DFT results

Compound, Case, Functional, Remark, "ΔE_ads, reactive, from the gas phase (exothermic < 0) [eV]"
B2H6 adsorbed on hydroxylated monoclinic HfO2(001) with 7.6 × 10¹⁴ bridging OH per cm², "coverage 0.95 per nm², reacted: 1 of its B on 1 O, 1 of its H on 1 Hf, rearranged, and in the adsorbate 1 B-H bond opened", r2SCAN+rVV10, not checked against measurements; other products may be lower, -1.09
WF6 on GaN(10-10) with every top Ga capped by one OH and every top N capped by one H, "coverage 1.01 per nm², reacted: WOF6 (with O from the surface, on Ga)", HSE06-D3//r2SCAN+rVV10, not checked against measurements; other products may be lower, -1.41
"acetylacetone (enol) adsorbed on bare Si(111), with adatoms and rest atoms (2×2)", "coverage 0.65 per nm², reacted: split into C5H7O2 (on Si) and H (on Si), 1 O-H bond opened", ωB97M-V//r2SCAN+rVV10, the same calculation in r2SCAN+rVV10 missed its lab check; other products may be lower, -2.91
WCl5 adsorbed on bare AlN(10-10), "coverage 1.08 per nm², reacted: split into WCl4 (on Al and N) and Cl (on Al), 1 W-Cl bond opened", r2SCAN+rVV10, not checked against measurements; other products may be lower, -6.48
SiH(NMe2)3 adsorbed on bare β-Si3N4(0001), "coverage 0.67 per nm², reacted: split into SiC6H18N3 (on N and Si) and H (on N), 1 C-H bond opened", HSE06-D3//r2SCAN+rVV10, "not checked against measurements; the surface is metastable, as it has a lower form; other products may be lower", -6.79
B2H6(ads) on clean Ti(0001), "coverage 0.84 per nm², reacted: split into BH2 (on Ti), BH3 (on Ti) and H (on Ti), 3 B-H bonds opened", vdW-DF2, the same calculation in r2SCAN+rVV10 missed its lab check, -3.45
"AlEt3 adsorbed on Ge(100)-(2×1), with one OH and one H on each dimer, and every OH on the same side of the row", "coverage 0.78 per nm², reacted: split into AlC4H11O (with OH from the surface, on O) and C2H5 (on Ge), 1 Al-C bond opened", HSE06-D3//r2SCAN+rVV10, "not checked against measurements; counts from the monomer, though the vapour can be largely dimers; other products may be lower", -2.91
"GaMe3 adsorbed on fluorinated α-Al2O3(0001), with 5.1 terminal F and 5.1 bridging F per nm²", "coverage 0.73 per nm², reacted: split into GaC2H6 (on F) and CH3 (on Al), 1 Ga-C bond opened", r2SCAN+rVV10, not checked against measurements; other products may be lower, -1.85
"dicobalt hexacarbonyl tert-butylacetylene adsorbed on bare TiN(111), ending in Ti", "coverage 0.68 per nm², reacted: split into Co2C12H9O6 (on Ti) and H (on Ti), 1 C-H bond opened", vdW-DF2, the same calculation in r2SCAN+rVV10 missed its lab check; other products may be lower, -11.76
Si2Cl6 on unpassivated hexagonal La2O3(0001), "coverage 0.83 per nm², reacted: split into Si2Cl4 (on La and O) and 2 × Cl (on La), 2 Si-Cl bonds opened", ωB97M-V//r2SCAN+rVV10, not checked against measurements; other products may be lower, -4.75
triethylgallium adsorbed on clean Pd(111), "coverage 0.95 per nm², reacted: split into GaC2H5 (on Pd) and 2 × C2H5 (on Pd), 2 Ga-C bonds opened", rev-vdW-DF2, the same calculation in r2SCAN+rVV10 missed its lab check; other products may be lower, -3.16
CF2/α-quartz SiO2(0001) (9.7 F nm⁻²), "coverage 0.70 per nm², reacted: CF3 (with F from the surface, on Si)", HSE06-D3//r2SCAN+rVV10, not checked against measurements; other products may be lower, -0.82
acetic acid adsorbed on bare rutile GeO2(110), "coverage 0.93 per nm², reacted: split into C2H3O2 (on Ge) and H (on O), 1 O-H bond opened", RPBE-D3//r2SCAN+rVV10, depends on the slab's thickness; other products may be lower, -1.90
"SiMe3Cl adsorbed on bare diamond(100), with symmetric dimers (2×1)", "coverage 0.99 per nm², reacted: split into SiC2H6Cl (on C) and CH3 (on C), 1 Si-C bond opened", rev-vdW-DF2//r2SCAN+rVV10, the same calculation in r2SCAN+rVV10 missed its lab check; other products may be lower, -3.09
"acetic acid adsorbed on hydroxylated monoclinic ZrO2(001), with 7.5 bridging OH per nm²", "coverage 0.93 per nm², reacted: split into C2H3O2 (on Zr) and H (on O), 1 O-H bond opened", r2SCAN+rVV10, not checked against measurements; other products may be lower, -1.61
SiHCl3 on the bare (110) surface of rutile SnO2, "coverage 0.78 per nm², reacted: split into SiCl3 (on O) and H (on O), 1 Si-H bond opened", RPBE-D3//r2SCAN+rVV10, "not checked against measurements; electrons probably enter the slab's conduction band, so it's sensitive to the cell and method; depends on the slab's thickness; other products may be lower", -3.17
PH3 on clean IrO2(110), "coverage 0.83 per nm², reacted: split into PH2 (on Ir and O) and H (on Ir), 1 P-H bond opened", vdW-DF2, the same calculation in r2SCAN+rVV10 missed its lab check; the thin slab distorts; other products may be lower, -1.71
trisilylamine adsorbed on bare wurtzite ZnO(10-10), "coverage 0.75 per nm², reacted: split into Si3NH7 (on O) and 2 × H (on Zn), 2 Si-H bonds opened", r2SCAN+rVV10, not checked against measurements; other products may be lower, -3.57
"HfCp(NMe2)3 adsorbed on hydroxylated β-Ga2O3(010), with 5.8 terminal OH and 5.8 bridging OH per nm²", "coverage 0.73 per nm², reacted: HfC11H25N3 (with H2 from the surface, on O)", ωB97M-V//r2SCAN+rVV10, not checked against measurements; other products may be lower, -2.73
W(CO)6(ads) on clean Cu(100), "coverage 0.99 per nm², reacted: split into WC5O5 (on Cu) and CO (on Cu), 1 W-C bond opened", r2SCAN+rVV10, this method missed its lab check; other products may be lower, -2.53
"acetylacetone (enol) adsorbed on fluorinated bixbyite Y2O3(111), with 9.3 F per nm²", "coverage 0.52 per nm², reacted: split into C5H7O2 (on Y) and H (on O), 1 O-H bond opened", r2SCAN+rVV10, not checked against measurements; one of several forms of this termination; other products may be lower, -1.69
NF3 over W(110) half covered by a (2×1) O adlayer in threefold hollows, "coverage 0.88 per nm², reacted: split into N (on W) and 3 × F (on W), 3 F-N bonds opened", vdW-DF2, not checked against measurements; other products may be lower, -9.88
Si2H6 adsorbate on a hydroxylated In2O3(111) surface (bixbyite structure) with a bridging OH coverage of 3.4 per nm², "coverage 0.56 per nm², reacted: split into 2 × SiH3 (on O), 1 Si-Si bond opened", RPBE-D3//r2SCAN+rVV10, "not checked against measurements; electrons probably enter the slab's conduction band, so it's sensitive to the cell and method; other products may be lower", -2.10